First-principles data

compound & space group & method & result \\
\hline
Cu$_3$EuO$_4$ & Pm$\bar{3}$n & r2SCAN+U, quasi-harmonic to first order & mean linear thermal expansion at 300 K by r2SCAN+U 9.6 10⁻⁶/K; mean linear thermal expansion from 300 to 1000 K by r2SCAN+U 11.0 10⁻⁶/K; mean Grüneisen parameter at 300 K by r2SCAN+U 1.48; thermal pressure coefficient at 300 K by r2SCAN+U 4.61 MPa/K \\
CuZnW2O8 & P1 & r2SCAN+U, quasi-harmonic to first order & mean linear thermal expansion at 300 K by r2SCAN+U 8.0 10⁻⁶/K; mean linear thermal expansion from 300 to 1000 K by r2SCAN+U 8.8 10⁻⁶/K; mean Grüneisen parameter at 300 K by r2SCAN+U 0.87; thermal pressure coefficient at 300 K by r2SCAN+U 2.42 MPa/K \\
RbMnBr3 & P63cm & r2SCAN+U+rVV10, quasi-harmonic to first order & mean linear thermal expansion at 300 K by r2SCAN+U 34.9 10⁻⁶/K; mean Grüneisen parameter at 300 K by r2SCAN+U 1.47; thermal pressure coefficient at 300 K by r2SCAN+U 1.92 MPa/K \\
Ta$_2$Ni$_2$Mg$_2$O$_9$ & P$\bar{3}$c1 & r2SCAN+U, quasi-harmonic to first order & mean linear thermal expansion at 300 K by r2SCAN+U 8.1 10⁻⁶/K; mean linear thermal expansion from 300 to 1000 K by r2SCAN+U 9.58 10⁻⁶/K; mean Grüneisen parameter at 300 K by r2SCAN+U 1.44; thermal pressure coefficient at 300 K by r2SCAN+U 4.20 MPa/K \\